r2SCAN meta-GGA gives an O atom (bonded to 1 Ga and 3 Zn; to 1 Ga and 2 Zn without the defect; 3.70 Å from the defect) at an O vacancy holding one H (charge +1; as H on metal; the missing O was bonded to 1 Ga and 3 Zn; nearest metals Ga at 1.7 Å, Zn at 2.0 Å, Zn at 2.3 Å, Zn at 2.4 Å and Zn at 3.4 Å) in amorphous Ga-Zn oxide (Ga:Zn = 1:5) (remark: not checked against measurements; a learned potential made the glass; without the cell's charged background, about 0.2 eV higher per unit of positive charge; with the core hole its sign may differ) an initial-state O 1s binding energy relative to the average for oxygen in the defect-free film of 0.08 eV and an initial-state oxygen 1s core-electron binding energy minus that of the same atom without the defect of 0.30 eV.

r2SCAN meta-GGA gives an O atom (bonded to 2 Ga; to 3 Ga without the defect; 1.61 Å from the defect) at interstitial H (charge -1; as a hydroxyl; nearest metals Ga at 2.4 Å, Ga at 2.5 Å, Ga at 2.7 Å, Ga at 3.3 Å and Ga at 3.3 Å) in Ga2O3 (amorphous) (remark: not checked against measurements; a learned potential made the glass; metals trap two of the electrons; includes a lasting rearrangement of the glass; without the cell's charged background, about 0.2 eV higher per unit of positive charge; with the core hole its sign may differ) an initial-state O 1s binding energy relative to the average for oxygen in the defect-free film of -1.07 eV and an initial-state oxygen 1s core-electron binding energy minus that of the same atom without the defect of -1.08 eV.

r2SCAN meta-GGA predicts that an O atom (bonded to 1 In, 1 Ga and 2 Zn; 2.74 Å from the defect) at an O vacancy with one H 3.7 Å away (charge -1; as H on metal; the missing O was bonded to 2 Ga and 1 Zn; the metals nearest to the vacant site are Zn at 1.4 Å, In at 1.9 Å, Zn at 2.3 Å, Ga at 3.0 Å and Zn at 3.3 Å) in non-crystalline In–Ga–Zn oxide with [In]:[Ga]:[Zn] = 1:1:2 (remark: not checked against measurements; a learned potential made the glass; metals trap two of the electrons, and in HSE06 such forms are almost never as stable as charge +1; without the cell's charged background, about 0.2 eV higher per unit of positive charge; with the core hole its sign may differ) has an initial-state O 1s binding energy relative to the average for oxygen in the defect-free film of 0.29 eV and an initial-state oxygen 1s core-electron binding energy minus that of the same atom without the defect of 0.07 eV.

r2SCAN meta-GGA gives an O atom (bonded to 3 Ga; 3.73 Å from the defect) at interstitial H (charge -1; as a hydroxyl; nearest metals Ga at 2.3 Å, Ga at 2.5 Å, Ga at 2.5 Å, Ga at 2.9 Å and In at 3.3 Å) in amorphous In-Ga-Zn oxide (In:Ga:Zn = 1:4:1) (remark: not checked against measurements; a learned potential made the glass; metals trap two of the electrons, and in HSE06 such forms are almost never as stable as charge +1; includes a lasting rearrangement of the glass; without the cell's charged background, about 0.2 eV higher per unit of positive charge; with the core hole its sign may differ) an initial-state O 1s binding energy relative to the average for oxygen in the defect-free film of 0.77 eV and an initial-state oxygen 1s core-electron binding energy minus that of the same atom without the defect of 0.25 eV.

r2SCAN meta-GGA predicts that an O atom (bonded to 4 In; 2.62 Å from the defect) at interstitial H (charge -1; as H on metal; nearest metals In at 1.8 Å, In at 1.9 Å, In at 3.0 Å, In at 3.4 Å and Zn at 3.7 Å) in In-Zn-O in the amorphous phase (In:Zn at. ratio 2:1) (remark: not checked against measurements; a learned potential made the glass; usually not the lowest form at this charge; includes a lasting rearrangement of the glass; without the cell's charged background, about 0.2 eV higher per unit of positive charge; with the core hole its sign may differ) has an initial-state O 1s binding energy relative to the average for oxygen in the defect-free film of -0.07 eV and an initial-state oxygen 1s core-electron binding energy minus that of the same atom without the defect of -0.05 eV.

r2SCAN meta-GGA gives an O atom (bonded to 1 In, 1 Ga and 1 Zn; to 2 In, 1 Ga and 1 Zn without the defect; 2.88 Å from the defect) at an O vacancy (charge 0; the missing O was bonded to 2 In, 1 Ga and 1 Zn; nearest metals In at 1.7 Å, Ga at 1.8 Å, In at 2.7 Å, Zn at 2.7 Å and Ga at 3.6 Å) in non-crystalline In–Ga–Zn oxide with [In]:[Ga]:[Zn] = 3:1:2 (remark: not checked against measurements; a learned potential made the glass; with the core hole its sign may differ) an initial-state O 1s binding energy relative to the average for oxygen in the defect-free film of 0.22 eV and an initial-state oxygen 1s core-electron binding energy minus that of the same atom without the defect of -0.14 eV.

r2SCAN meta-GGA gives an O atom (bonded to 2 In and 1 Ga; 3.54 Å from the defect) at interstitial H (charge -1; as H on metal; nearest metals In at 1.9 Å, In at 2.0 Å, Ga at 3.2 Å, Ga at 3.2 Å and In at 3.5 Å) in In-Ga-O in the amorphous phase (In:Ga at. ratio 1:2) (remark: not checked against measurements; a learned potential made the glass; usually not the lowest form at this charge; includes a lasting rearrangement of the glass; without the cell's charged background, about 0.2 eV higher per unit of positive charge; with the core hole its sign may differ) an initial-state O 1s binding energy relative to the average for oxygen in the defect-free film of -0.20 eV and an initial-state oxygen 1s core-electron binding energy minus that of the same atom without the defect of 0.04 eV.

r2SCAN meta-GGA predicts that an O atom (bonded to 2 In and 2 Ga; 2.65 Å from the defect) at an O vacancy (charge 0; the missing O was bonded to 3 In and 1 Ga; nearest metals Ga at 1.5 Å, In at 2.0 Å, In at 2.4 Å, In at 2.5 Å and Ga at 3.5 Å) in amorphous In-Ga oxide (In:Ga = 1:1) (remark: not checked against measurements; a learned potential made the glass; with the core hole its sign may differ) has an initial-state O 1s binding energy relative to the average for oxygen in the defect-free film of -0.07 eV and an initial-state oxygen 1s core-electron binding energy minus that of the same atom without the defect of -0.18 eV.